crystal; space group; system; method; remark; result
Hg2PbSiAs4; I-42m; -; PET-OMat-S (machine-learned potential); without LO-TO splitting; highest zone-center phonon frequency 351 cm⁻¹
Zn2HfGeO6; R3; -; DFT (r2SCAN); -; mean electron effective mass 0.34 electron masses
MgCdPt3Si; R3m; -; DFT (r2SCAN); -; density of states within about 0.2 eV of the Fermi level 0.202 states/eV per atom
L12 FePd3; -; AFM, alternating (111) planes; DFT (r2SCAN); -; "density 10.77 g/cm³; mean distance to the nearest neighbour 2.734 Å"
Pb3Cd3SSe5; P3m1; -; DFT (r2SCAN); -; volume 33.0 Å³ per atom
indium silver cobalt antimonide (In3Ag2Co2Sb3); P3m1; pressure: 4 GPa; r²SCAN+SOC; -; density of states within about 0.2 eV of the Fermi level 0.468 states/eV per atom
SnSi4O9; C2; pressure: 4.5 GPa; DFT (r2SCAN); -; volume 10.8 Å³ per atom
Ge5Si5C4; R3m; pressure: 6 GPa; GFN1-xTB (tight binding); -; density of states within about 0.4 eV of the Fermi level 0.179 states/eV per atom